Calculated properties

When MgTiFe4 in F-43m, cubic is calculated with DFT-HSE06 (remark: doubtful), the D(E) averaged from about 0.2 eV below to about 0.2 eV above E_F is 0.570 states/eV per atom, the degree of spin polarisation around E_F is -59.28 % and the maximum spin magnetic moment on a single atom is 2.774 μ_B.
When Sc2Pd3In2 in R-3m is calculated with DFT-r2SCAN, the D(E) averaged from about 0.2 eV below to about 0.2 eV above E_F is 0.378 states/eV per atom.
When Ra2HgSeO6 in Fm-3m, cubic is calculated with DFT-r2SCAN, the D(E) averaged from about 0.2 eV below to about 0.2 eV above E_F is 0.602 states/eV per atom.
When BaMg4GeSi2 in P4/mmm is calculated with HISS+SOC, the D(E) averaged from about 0.2 eV below to about 0.2 eV above E_F is 0.069 states/eV per atom.
We ran DFT-HSE06 on SrPtZn2 in R-3m, rhombohedral (lattice parameters set to SrPtAl2 values) and found that its D(E) averaged from about 0.2 eV below to about 0.2 eV above E_F is 0.383 states/eV per atom and its ⟨v_F⟩ is 7.255 10⁵ m/s.
When ordered Ta1.5Nb0.5C in Pm, monoclinic is calculated with DFT-PBEsol, the D(E) averaged from about 0.2 eV below to about 0.2 eV above E_F is 0.262 states/eV per atom, the arithmetic mean of the Voigt and Reuss shear moduli is 141.2 GPa, the E_Hill is 359.4 GPa, the free-carrier plasma energy averaged over all directions is 3.321 eV, the direction-averaged ρλ is 24.16 10⁻¹⁶ Ω m² and the Hill-averaged Poisson ratio is 0.273.
We ran r²SCAN+D3(BJ) on TaMoRu3Rh3 in P-6m2, hexagonal and found that its D(E) averaged from about 0.2 eV below to about 0.2 eV above E_F is 0.747 states/eV per atom.
We ran DFT (LDA) on TiGeSi in P4/mmm, tetragonal (lattice parameters set to WGeSi values) and found that its D(E) averaged from about 0.2 eV below to about 0.2 eV above E_F is 0.869 states/eV per atom.
We ran r²SCAN-L on AgIn in P4/nmm, tetragonal and found that its D(E) averaged from about 0.2 eV below to about 0.2 eV above E_F is 0.389 states/eV per atom.
When SrMo2Si2C in P4/mmm, tetragonal ([100]–[001] shear strain: +1.2%) is calculated with DFT-HSE06, the D(E) averaged from about 0.2 eV below to about 0.2 eV above E_F is 0.274 states/eV per atom, the ΔE vs. the undeformed cell is 0.705 meV/atom and the σ_shear is 1.155 GPa.
We ran PBEsol+SOC on WRh2 in Immm, orthorhombic and found that its D(E) averaged from about 0.2 eV below to about 0.2 eV above E_F is 0.977 states/eV per atom.
When CaZnSi in P6_3/mmc, hexagonal is calculated with PBEsol+SOC, the D(E) averaged from about 0.2 eV below to about 0.2 eV above E_F is 0.249 states/eV per atom.
When YOs2P2 in I4/mmm is calculated with DFT (LDA), the D(E) averaged from about 0.2 eV below to about 0.2 eV above E_F is 0.330 states/eV per atom.
We ran DFT-r2SCAN on Pd7In in I4/mmm, tetragonal (uniaxial ε_[100] = +3%, ε_⊥ = 0) and found that its D(E) averaged from about 0.2 eV below to about 0.2 eV above E_F is 1.207 states/eV per atom, its ΔE vs. the undeformed cell is 8.176 meV/atom and its σ (uniaxial, tension positive) is 5.394 GPa.
When AuAsTe4 in C2/m, monoclinic is calculated with optB86b-vdW, the D(E) averaged from about 0.2 eV below to about 0.2 eV above E_F is 0.484 states/eV per atom.
When La2In3Sn in Cm, monoclinic is calculated with AM05, the D(E) averaged from about 0.2 eV below to about 0.2 eV above E_F is 0.664 states/eV per atom.
When Sc2AlHg in Fm-3m, cubic is calculated with DFT (LDA), the D(E) averaged from about 0.2 eV below to about 0.2 eV above E_F is 0.910 states/eV per atom, the ⟨v_F⟩ is 2.453 10⁵ m/s, the arithmetic mean of the Voigt and Reuss shear moduli is 30.63 GPa, the E_Hill is 82.64 GPa, the elastic stiffness coefficient c11 is 101.0 GPa and the elastic stiffness coefficient c12 is 86.46 GPa.
We ran DFT (LDA) on ZrVN2 in Pmma, orthorhombic and found that its D(E) averaged from about 0.2 eV below to about 0.2 eV above E_F is 0.733 states/eV per atom and its maximum spin magnetic moment on a single atom is 0.001 μ_B.
When LaMo2Si2C in P4/mmm is calculated with DFT-r2SCAN, the D(E) averaged from about 0.2 eV below to about 0.2 eV above E_F is 0.446 states/eV per atom.
We ran HISS on PdIn2 in Fm-3m, cubic and found that its D(E) averaged from about 0.2 eV below to about 0.2 eV above E_F is 0.312 states/eV per atom, its ⟨v_F⟩ is 14.24 10⁵ m/s, its arithmetic mean of the Voigt and Reuss shear moduli is 27.53 GPa, its E_Hill is 75.00 GPa, its elastic stiffness coefficient c11 is 125.2 GPa and its elastic stiffness coefficient c12 is 73.28 GPa.
When ordered Ta0.5Nb0.5W2 in Cmm2, orthorhombic is calculated with DFT-HSE06, the D(E) averaged from about 0.2 eV below to about 0.2 eV above E_F is 0.439 states/eV per atom.
When Zr2InC in R3m, rhombohedral is calculated with BEEF-vdW, the D(E) averaged from about 0.2 eV below to about 0.2 eV above E_F is 0.300 states/eV per atom and the ⟨v_F⟩ is 5.161 10⁵ m/s.
When 211 MAX phase vanadium aluminum carbide ((11-20) biaxial strain, ε = -1%) is calculated with DFT (LDA), the D(E) averaged from about 0.2 eV below to about 0.2 eV above E_F is 0.531 states/eV per atom, the ΔE vs. the undeformed cell is 3.189 meV/atom and the avg. in-plane stress (+ = tension) is -4.422 GPa.
We ran DFT-PBEsol on BaRh2GaAs in I4mm, tetragonal ((100) biaxial strain, ε = -0.5%) and found that its D(E) averaged from about 0.2 eV below to about 0.2 eV above E_F is 0.305 states/eV per atom, its ΔE vs. the undeformed cell is 0.389 meV/atom and its avg. in-plane stress (+ = tension) is -0.611 GPa.
We ran DFT-r2SCAN on Zr2Ti2CoIrSi4 in C222, orthorhombic and found that its D(E) averaged from about 0.2 eV below to about 0.2 eV above E_F is 0.551 states/eV per atom, its degree of spin polarisation around E_F is 12.91 % and its maximum spin magnetic moment on a single atom is 1.291 μ_B.
When ScLa2 in C2/c, monoclinic is calculated with DFT (LDA), the D(E) averaged from about 0.2 eV below to about 0.2 eV above E_F is 1.840 states/eV per atom.
When CaZnPtGe2 in I-4m2, tetragonal is calculated with BLYP, the D(E) averaged from about 0.2 eV below to about 0.2 eV above E_F is 0.357 states/eV per atom.
When Ti5Mo in Cmmm, orthorhombic is calculated with DFT-PBEsol, the D(E) averaged from about 0.2 eV below to about 0.2 eV above E_F is 1.464 states/eV per atom.
We ran DFT-PBEsol on SrNiSi in P4/nmm, tetragonal and found that its D(E) averaged from about 0.2 eV below to about 0.2 eV above E_F is 0.603 states/eV per atom, its arithmetic mean of the Voigt and Reuss shear moduli is 22.20 GPa, its E_Hill is 53.37 GPa, its elastic stiffness coefficient c11 is 101.4 GPa, its elastic stiffness coefficient c12 is 1.87 GPa and its elastic stiffness coefficient c13 is 19.45 GPa.
When Al4N3P in P3m1 (at 3 GPa) is calculated with DFT-PBEsol, the D(E) averaged from about 0.2 eV below to about 0.2 eV above E_F is 0.084 states/eV per atom.
When LaAu4Zn in F-43m (on the lattice of LaPt4Zn) is calculated with DFT-HSE06, the D(E) averaged from about 0.2 eV below to about 0.2 eV above E_F is 0.416 states/eV per atom.
When MgGa2Ge2 in I4/mmm, tetragonal is calculated with DFT-HSE06, the D(E) averaged from about 0.2 eV below to about 0.2 eV above E_F is 0.310 states/eV per atom.